Simulation summary

According to r²SCAN+rVV10, sodium scandium ruthenium iodide (NaSc6RuI12) [R-3] has a largest atomic moment of 0.25 μB and a magnetisation of 0.00 T.

At the HSE level, Gd3H2C3O11 [P3] (remark: the magnetic order is undecided) shows a largest atomic moment of 6.90 μB, a magnetisation of 0.41 T and a lead of parallel spins over the best other order of 0.0 meV per magnetic atom.